First-principles data

Hf1 Ta1 (space group Cmmm), using the HfZr cell parameters; DFT (PBE); near-Fermi-level density of states (DOS, window half-width ≈ 0.2 eV) 1.815 states/eV per atom
Cr1 N2 Ta1 (space group P-3m1); DFT (r2SCAN); near-Fermi-level density of states (DOS, window half-width ≈ 0.2 eV) 0.290 states/eV per atom; mean Fermi speed 4.762 10⁵ m/s; spin polarization near E_F 5.76 %; maximum local spin moment 2.790 Bohr magnetons
Mo5 Nb1 (space group Cmmm); DFT (LDA); near-Fermi-level density of states (DOS, window half-width ≈ 0.2 eV) 0.532 states/eV per atom
HfZrTi2Si4 (space group Pmmm), at 10 GPa; DFT (PBEsol); near-Fermi-level density of states (DOS, window half-width ≈ 0.2 eV) 0.519 states/eV per atom
HfV4N5 (space group Immm); DFT (LDA); near-Fermi-level density of states (DOS, window half-width ≈ 0.2 eV) 0.677 states/eV per atom
As1 Ga2 In1 Sb2 (space group P3m1), under biaxial strain of +1% in the (11-20) plane, other dimensions fixed; DFT (PBE); near-Fermi-level density of states (DOS, window half-width ≈ 0.2 eV) 0.071 states/eV per atom
Co2 Ni1 Si6 (space group I4/mmm), uniaxial ε_[100] = +2%, ε_⊥ = 0; DFT (r2SCAN); near-Fermi-level density of states (DOS, window half-width ≈ 0.2 eV) 0.230 states/eV per atom; strain-induced change in total energy 5.077 meV per atom; σ (uniaxial, tension positive) 6.242 GPa
Nb1 S3 Te1 W1 (space group P3m1); rev-vdW-DF2; near-Fermi-level density of states (DOS, window half-width ≈ 0.2 eV) 0.471 states/eV per atom